Compound, Space group, Case, Functional, Remark, Result
bixbyite indium oxide, -, Ag interstitial defect, r²SCAN with HSE06 band edges, a lower state may be missing, zero-phonon energy for electron capture at a centre of charge +2 1.72 eV; relaxation energy for electron capture in charge state +2 0.66 eV; average phonon energy for electron capture in charge state +2 55 meV; lower bound on the Huang–Rhys factor S for electron capture in charge state +2 12.0; classical barrier for nonradiative electron capture in the +2 charge state 0.43 eV; photoluminescence linewidth at room temperature for recombination of a conduction-band electron with the defect in charge state +2 0.50 eV
O vacancy near the interface of HfO₂/SiO₂ on the Si(001) substrate, -, "0.5 Å into the amorphous SiO2 from interface 2, the first interface of SiO2 with HfO2, at a site bonded to 2 Hf + 1 Si", r2SCAN, one site in one model; the defect moves or rebonds away from this site; a nearby site is lower; a lower state of another sort isn't counted; the same calculation in HSE06 missed its lab check, effective correlation energy U for defect charge q = +1 -1.27 eV
sapphire (alumina), -, "substitutional Y on the Al site, spin magnetic moments of 1 and 0 μB in charge states +1 and 0, respectively", HSE06, such values missed their lab check, "effective mode energy in charge state +1, one-dimensional +1/0 configuration coordinate 45 meV; E(q = 0, R_eq of q = +1) − E(q = 0, R_eq of q = 0) 1.65 eV; HR factor, q = 0, starting at the q = +1 geometry 27; effective mode energy in charge state 0, one-dimensional +1/0 configuration coordinate 55 meV; photoluminescence linewidth at 0 K for recombination of a conduction-band electron with the defect in charge state +1 0.78 eV"
Co-doped monoclinic ZrO₂ (P21/c) with Co on 9.38% of cation sites and charge-compensating vacancies on 4.69% of O sites, -, "relaxed lattice parameters and positions (zero stress), one Zr₂₉Co₃O₆₁ SQS, no configurational averaging", PBEsol, not checked against measurements, shortest cell edge in the pseudocubic setting 5.133 angstrom; intermediate-length cell edge in the pseudocubic setting 5.152 angstrom; longest pseudocubic lattice parameter 5.296 angstrom
Al(CH₃)-covered Mo(110), -, 1.12 nm² surface supercell, r²SCAN+rVV10//rev-vdW-DF2, not checked against measurements, "adsorbate formation energy averaged over the layer, 0.9 nm⁻², with chemical potentials set by Al(s), CH₄(g) and H₂(g) -0.65 eV; adsorbate formation energy averaged over the layer, 3.6 nm⁻², with chemical potentials set by Al(s), CH₄(g) and H₂(g) -0.89 eV; adsorbate formation energy averaged over the layer, 7.1 nm⁻², with chemical potentials set by Al(s), CH₄(g) and H₂(g) -0.93 eV; adsorbate formation energy averaged over the layer, 8.9 nm⁻², with chemical potentials set by Al(s), CH₄(g) and H₂(g) -0.90 eV; adsorbate formation energy averaged over the layer, 9.8 nm⁻², with chemical potentials set by Al(s), CH₄(g) and H₂(g) -0.77 eV; adsorbate formation energy averaged over the layer, 10.7 nm⁻², with chemical potentials set by Al(s), CH₄(g) and H₂(g) -0.68 eV"
titanium carbide, "Fm3̄m, #225", "substitutional Ru on the Ti site, chemical potentials bounded by the elemental phases or spontaneous vacancy formation, competing compounds not considered", r2SCAN, not checked against measurements, "solution energy of Ru under Ti-rich conditions, relative to bulk Ru 2.08 eV; solution energy of Ru under C-rich conditions, relative to bulk Ru 1.28 eV"
3C-silicon carbide, "F4̄3m, #216", "vacancy-mediated N diffusion on the C sublattice, path: the lowest for long-range travel, charge +2", PBEsol, the pair may not be bound; not checked against measurements, diffusion barrier 4.07 eV
bare Cu(100) surface, -, "reaction SiMe3(NMe2) → SiMe3* + NMe2* (SiMe3(NMe2) = (dimethylamino)trimethylsilane), 1.01 nm² surface unit cell", optB88-vdW//r²SCAN+rVV10, r2SCAN+rVV10 missed its lab check on barriers; a lower path may exist, surface reaction barrier starting from the adsorbed state 1.82 eV; energy of the transition state with respect to the separated reactants 0.92 eV